Simulation summary

When the reaction N-TiCl3* + NH3 → N-TiCl2(NH2)* + HCl (co-reactant's ligand exchange; following N-H* + TiCl4 → N-TiCl3* + HCl; the grafted Ti is bonded to one N and two NH of the surface) on TiN(111), with a full layer of NH in the places of the next N (0.93 nm² cell) is calculated with r2SCAN+rVV10 (remark: not checked against measurements), the adsorption energy before reaction (negative if bound) is -0.67 eV, the reaction energy (from the separated reactants to the separated products) is 1.11 eV, the reaction energy (from the separated reactants to the separated products, at the best site found) is 0.97 eV, the reaction energy (from the separated reactants to the adsorbed products, before desorption) is 0.83 eV and the desorption energy of the gaseous product is 0.28 eV.
We ran r2SCAN with semicore states on an O atom (bonded to 1 In, 1 Ga and 1 Zn at 1.83 to 2.13 Å) in amorphous In-Ga-Zn-O (In:Ga:Zn = 2:2:1) (defect-free, quenched sample 5) (remark: such values missed their lab check; a learned potential made the glass) and found that its quadrupole coupling C_Q of ¹⁷O is 3.91 MHz.
When a single gas-phase pair of neutral Ni and Zr atoms (lowest electronic state found, positive if the Zr end is positive) is calculated with scalar-relativistic r2SCAN, the dipole moment (2 Å apart) is 1.93 D.
We ran r2SCAN+rVV10 on one Ne atom in SiO2 (amorphous, low density) (at one cell's lowest site, centred 3.05 Å from the nearest atom of the undisturbed glass, closest contact Ne to O 3.06 Å) (remark: not checked against measurements; the glass is a bond-switching model) and found that its solution energy (from the free gas, negative if bound) is -0.12 eV and its zero-point correction to the solution energy is 0.01 eV.
We ran LAK on r2SCAN geometries on an O atom (neighbours Ga at 1.90 Å (which has 3 O), Ga at 1.92 Å (5 O), Zn at 2.04 Å (4 O); 3.08 Å from the defect) at an O vacancy holding one H (charge 0; as H on metal; the missing O was bonded to 2 Ga and 1 Zn; nearest metals Ga at 1.6 Å, Ga at 1.9 Å, Zn at 2.2 Å, Ga at 3.2 Å and Ga at 3.3 Å) in amorphous In-Ga-Zn oxide (In:Ga:Zn = 1:3:2) (remark: not checked against measurements; a learned potential made the glass; this form is never the stable one in HSE06) and found that its isotropic ¹⁷O hyperfine coupling is -52.1 MHz, its principal ¹⁷O hyperfine value (smallest in size) is -36.6 MHz, its principal ¹⁷O hyperfine value (middle in size) is -36.9 MHz and its principal ¹⁷O hyperfine value (largest in size) is -82.8 MHz.
When the H–vacancy complex in Hf (hafnium) in #194 (H next to 3 Hf) is calculated with DFT (r2SCAN), the Bader charge of H is -0.73 e and the Bader volume of H is 8.0 Å³.
We ran r2SCAN+rVV10 on the reaction Cu(py)* + pyridine(g) → Cu(py)2* (py = pyridine) at a top Cu atom (originally bonded to 4 Cl) on (001)-oriented CuCl2 surface (1.67 nm² cell) (remark: not checked against measurements; a lower magnetic state may exist; a state may be metastable) and found that its reaction energy of the ligand's uptake is -0.79 eV.
When the band of the bend of OH bonded to two Al (the highest in wavenumber of 3 such; 6 modes per cell) at the reacting site before the step O-H* + Hf(MeCp)2Me(OMe) → O-Hf(MeCp)2(OMe)* + CH4 on hydroxylated α-Al2O3(0001), with 15.3 bridging OH per nm² (1.4 nm² cell) is calculated with DFT (PBEsol) (remark: such values missed their lab check in r2SCAN+rVV10), the harmonic wavenumber (intensity-weighted mean) is 905 cm-1.
When a full inhibitor layer of trimethoxy(propyl)silane (bound by Si(nPr)(OMe)3 → SiC6H15O3* + ½ H2) on bare Pt(111) surface (1.67 nm² cell, 1.8 molecules per nm²) is calculated with optB88-vdW//r2SCAN+rVV10 (remark: r2SCAN+rVV10 missed its lab check on layers' densities and losses), the mean reaction energy per molecule is -0.93 eV and the reaction energy of putting back the most weakly held molecule is -0.93 eV.
When YCu4Al8 in I4/mmm (r2SCAN structure) is calculated with LAK, the product ρλ of resistivity and mean free path (constant mean free path, along a) is 18.1 ×10⁻¹⁶ Ω m², the product ρλ of resistivity and mean free path (constant mean free path, along c) is 16.9 ×10⁻¹⁶ Ω m² and the product ρλ of resistivity and mean free path (constant mean free path, from the conductivity's mean over directions) is 17.7 ×10⁻¹⁶ Ω m².
When an O atom (neighbours In at 2.09 Å (which has 5 O), In at 2.10 Å (5 O), In at 2.21 Å (6 O); 2.7 Å from the defect) at an O vacancy holding one H (charge +1; as H on metal; the missing O was bonded to 3 In and 1 Zn; nearest metals In at 2.1 Å, In at 2.2 Å, Zn at 2.4 Å, In at 2.8 Å and In at 3.4 Å) in amorphous In-Ga-Zn-O (In:Ga:Zn = 10:1:1) is calculated with LAK on r2SCAN geometries (remark: such values missed their lab check; a learned potential made the glass), the quadrupole coupling C_Q of ¹⁷O is 1.38 MHz and the field-gradient asymmetry η is 0.25.
When MoBr2* → MoBr* + Br* on O-precovered, Si-terminated tetragonal MoSi2(112) (12.1 O/nm²) (1.24 nm² cell) is calculated with rev-vdW-DF2 (remark: this method missed its lab check on clean surfaces' barriers; the surface itself rearranges; the layer rearranges into a higher form than its reference, and a lower one may exist; the layer has a lower arrangement that the search missed; the saddle has no imaginary mode on a rigid slab; may include a further rebuilding of the surface; the products may have a lower form, or attract), the reverse activation barrier from the separately adsorbed products is 0.64 eV.